DFT results

- 4H-silicon carbide, gold interstitial defect: HSE distance between Au and its nearest neighbor C in the +1 charge state 1.95 Å, distance between Au and its nearest neighbor C in the -1 charge state 2.05 Å